Relaxed structures from a DFT study of the ligand transfer F* + SiCl2(CH3)2 → Cl* + SiFCl(CH3)2, which hands Cl to a top Y atom (originally bonded to 8 F) on YF3(010)

They can include metastable forms and reference structures, such as a clean host or a free molecule. Learned potentials proposed many of the starting structures, and made any amorphous part.

A slab (C2Cl2F108H6SiY36), relaxed in r2SCAN+rVV10 with the first 36 atoms held:
155
Lattice="13.0249 0 0 4.3416 12.7437 0 0 0 27.5" pbc="T T F"
F 1.567 1.014 6
F 5.909 1.014 6
F 10.25 1.014 6
F 4.946 4.2 6
F 9.287 4.2 6
F 13.629 4.2 6
F 5.909 7.386 6
F 10.25 7.386 6
F 14.592 7.386 6
F 4.946 10.572 6
F 9.287 10.572 6
F 13.629 10.572 6
F 3.89 0.137 7.216
F 8.231 0.137 7.216
F 12.573 0.137 7.216
F 2.623 3.323 7.216
F 6.965 3.323 7.216
F 11.306 3.323 7.216
F 3.889 6.509 7.216
F 8.231 6.509 7.216
F 12.573 6.509 7.216
F 6.965 9.695 7.216
F 11.306 9.695 7.216
F 15.648 9.695 7.216
Y 4.694 2.387 7.258
Y 9.035 2.386 7.258
Y 13.377 2.387 7.258
Y 6.161 5.572 7.258
Y 10.502 5.572 7.258
Y 14.844 5.572 7.258
Y 4.694 8.758 7.258
Y 9.035 8.758 7.258
Y 13.377 8.758 7.258
Y 6.161 11.944 7.258
Y 10.502 11.944 7.258
Y 14.844 11.944 7.258
F 1.62 1.06 8.575
F 5.958 1.061 8.574
F 10.301 1.058 8.569
F 4.895 4.239 8.576
F 9.238 4.242 8.574
F 13.58 4.242 8.576
F 5.96 7.427 8.572
F 10.303 7.426 8.572
F 14.645 7.427 8.57
F 4.895 10.615 8.57
F 9.234 10.615 8.57
F 13.573 10.617 8.567
F 3.818 2.144 9.406
F 8.161 2.145 9.397
F 12.499 2.146 9.388
F 2.698 5.322 9.392
F 7.035 5.327 9.39
F 11.381 5.324 9.392
F 3.825 8.512 9.385
F 8.162 8.512 9.387
F 12.503 8.509 9.383
F 7.035 11.702 9.392
F 11.369 11.705 9.389
F 15.719 11.698 9.382
Y 2.465 0.834 10.695
Y 6.792 0.842 10.694
Y 11.14 0.828 10.676
F 1.786 3.048 10.707
F 10.48 3.045 10.697
F 6.132 3.05 10.691
Y 4.055 4.01 10.707
Y 8.397 4.022 10.689
Y 12.738 4.018 10.694
F 4.713 6.23 10.699
F 9.058 6.233 10.681
F 13.406 6.225 10.693
Y 2.47 7.203 10.673
Y 6.804 7.205 10.683
Y 11.146 7.199 10.685
F 6.142 9.42 10.681
F 10.479 9.416 10.681
F 14.821 9.416 10.671
Y 4.053 10.391 10.681
Y 8.394 10.388 10.682
Y 12.73 10.39 10.672
F 4.723 12.601 10.686
F 9.055 12.609 10.688
F 13.397 12.605 10.679
F 3.797 2.146 12.017
F 12.525 2.121 11.958
F 8.153 2.151 11.986
F 2.666 5.315 11.974
F 7.022 5.327 11.972
F 11.374 5.315 11.974
F 3.83 8.516 11.967
F 8.172 8.508 11.974
F 12.508 8.512 11.961
F 7.04 11.695 11.98
F 11.368 11.703 11.966
F 15.713 11.69 11.963
F 1.628 1.035 12.822
F 5.937 1.068 12.814
F 10.298 1.053 12.779
F 4.877 4.233 12.827
F 9.215 4.268 12.811
F 5.974 7.442 12.797
F 10.308 7.406 12.796
F 14.669 7.449 12.779
F 4.904 10.607 12.797
F 9.23 10.611 12.798
F 13.568 10.615 12.778
F 13.528 4.24 12.884
F 8.252 0.123 14.119
F 12.549 0.112 14.111
Y 13.327 2.315 14.094
Y 9.03 2.388 14.109
F 11.263 3.259 14.06
Y 6.177 5.577 14.106
Y 10.548 5.551 14.129
Y 14.866 5.609 14.091
F 3.887 6.533 14.116
F 12.601 6.555 14.086
Y 9.056 8.741 14.104
Y 4.688 8.755 14.107
Y 13.379 8.766 14.093
F 11.309 9.683 14.123
F 15.649 9.714 14.139
Y 6.18 11.911 14.111
Y 10.518 11.941 14.09
Y 14.824 11.944 14.093
F 3.89 0.112 14.197
Y 4.665 2.391 14.212
F 6.963 3.329 14.193
F 2.536 3.357 14.181
F 8.242 6.515 14.174
F 6.983 9.69 14.165
F 14.618 7.419 15.347
F 1.472 0.948 15.397
F 5.984 0.972 15.362
F 10.254 1.011 15.361
F 9.33 4.189 15.379
F 4.945 4.28 15.373
F 5.895 7.389 15.368
F 10.288 7.376 15.363
F 4.955 10.562 15.38
F 9.325 10.552 15.374
F 13.614 10.574 15.359
Cl 13.375 4.278 15.993
F 3.718 2.066 16.362
H 8.265 11.862 16.848
H 6.543 12.102 17.268
C 7.574 12.29 17.577
Si 3.515 1.349 17.816
H 1.245 2.185 18.099
H 7.736 11.765 18.521
C 2.172 2.262 18.67
Cl 5.304 1.653 18.764
H 2.423 3.317 18.78
H 2.004 1.845 19.665

A slab (C2Cl2F108H6SiY36), relaxed in r2SCAN+rVV10 with the first 36 atoms held:
155
Lattice="13.0249 0 0 4.3416 12.7437 0 0 0 27.5" pbc="T T F"
F 1.567 1.014 6
F 5.909 1.014 6
F 10.25 1.014 6
F 4.946 4.2 6
F 9.287 4.2 6
F 13.629 4.2 6
F 5.909 7.386 6
F 10.25 7.386 6
F 14.592 7.386 6
F 4.946 10.572 6
F 9.287 10.572 6
F 13.629 10.572 6
F 3.89 0.137 7.216
F 8.231 0.137 7.216
F 12.573 0.137 7.216
F 2.623 3.323 7.216
F 6.965 3.323 7.216
F 11.306 3.323 7.216
F 3.889 6.509 7.216
F 8.231 6.509 7.216
F 12.573 6.509 7.216
F 6.965 9.695 7.216
F 11.306 9.695 7.216
F 15.648 9.695 7.216
Y 4.694 2.387 7.258
Y 9.035 2.386 7.258
Y 13.377 2.387 7.258
Y 6.161 5.572 7.258
Y 10.502 5.572 7.258
Y 14.844 5.572 7.258
Y 4.694 8.758 7.258
Y 9.035 8.758 7.258
Y 13.377 8.758 7.258
Y 6.161 11.944 7.258
Y 10.502 11.944 7.258
Y 14.844 11.944 7.258
F 1.621 1.06 8.575
F 5.958 1.061 8.574
F 10.301 1.058 8.57
F 4.895 4.239 8.576
F 9.238 4.242 8.573
F 13.58 4.242 8.577
F 5.96 7.427 8.572
F 10.303 7.426 8.572
F 14.645 7.427 8.57
F 4.895 10.615 8.57
F 9.234 10.615 8.57
F 13.572 10.617 8.567
F 3.818 2.144 9.406
F 8.159 2.146 9.396
F 12.499 2.146 9.388
F 2.698 5.323 9.392
F 7.035 5.327 9.389
F 11.38 5.323 9.393
F 3.824 8.512 9.385
F 8.162 8.513 9.387
F 12.502 8.509 9.383
F 7.036 11.702 9.392
F 11.369 11.705 9.389
F 15.719 11.698 9.382
Y 2.465 0.834 10.694
Y 6.793 0.843 10.693
Y 11.142 0.827 10.676
F 1.788 3.048 10.706
F 10.479 3.044 10.698
F 6.131 3.05 10.693
Y 4.054 4.011 10.706
Y 8.398 4.024 10.688
Y 12.739 4.016 10.696
F 4.713 6.229 10.698
F 9.058 6.234 10.68
F 13.405 6.226 10.694
Y 2.469 7.203 10.674
Y 6.805 7.205 10.682
Y 11.147 7.198 10.686
F 6.143 9.42 10.681
F 10.478 9.416 10.682
F 14.82 9.416 10.671
Y 4.053 10.389 10.681
Y 8.394 10.388 10.682
Y 12.729 10.391 10.671
F 4.723 12.6 10.684
F 9.056 12.61 10.691
F 13.395 12.605 10.678
F 3.798 2.147 12.017
F 12.525 2.119 11.96
F 8.154 2.153 11.983
F 2.666 5.316 11.974
F 7.022 5.327 11.971
F 11.375 5.314 11.975
F 3.83 8.515 11.967
F 8.173 8.507 11.973
F 12.508 8.514 11.961
F 7.041 11.694 11.978
F 11.364 11.704 11.966
F 15.713 11.689 11.963
F 1.628 1.036 12.817
F 10.294 1.046 12.777
F 5.941 1.072 12.821
F 4.876 4.235 12.83
F 9.215 4.274 12.811
F 5.973 7.442 12.796
F 10.308 7.403 12.798
F 14.671 7.451 12.78
F 4.904 10.605 12.796
F 9.229 10.608 12.799
F 13.566 10.618 12.779
F 13.53 4.237 12.882
F 8.242 0.125 14.121
F 12.544 0.114 14.113
Y 13.329 2.313 14.101
Y 9.034 2.389 14.101
F 11.256 3.249 14.052
Y 10.557 5.547 14.134
Y 6.18 5.579 14.103
Y 14.863 5.609 14.096
F 3.888 6.529 14.122
F 12.6 6.566 14.077
Y 9.057 8.738 14.106
Y 4.687 8.754 14.108
Y 13.38 8.768 14.092
F 11.306 9.685 14.124
F 15.648 9.715 14.14
Y 6.181 11.91 14.108
Y 10.513 11.94 14.087
Y 14.823 11.944 14.095
F 3.899 0.111 14.192
Y 4.663 2.395 14.204
F 6.964 3.323 14.189
F 2.541 3.364 14.185
F 8.242 6.516 14.176
F 6.985 9.686 14.164
F 14.617 7.423 15.348
F 1.485 0.941 15.379
F 5.979 0.969 15.384
F 10.241 1.008 15.364
F 9.328 4.186 15.38
F 4.967 4.275 15.382
F 5.896 7.389 15.368
F 10.289 7.374 15.366
F 4.957 10.56 15.377
F 9.323 10.556 15.38
F 13.611 10.576 15.36
Cl 13.345 4.294 15.973
F 3.721 2.084 16.351
H 8.271 11.872 16.931
H 6.583 12.27 17.368
C 7.63 12.371 17.662
Si 3.737 1.402 17.836
H 6.167 1.265 17.97
C 5.391 1.767 18.549
H 5.582 2.841 18.527
H 7.756 11.857 18.617
Cl 2.282 2.405 18.861
H 5.45 1.432 19.585
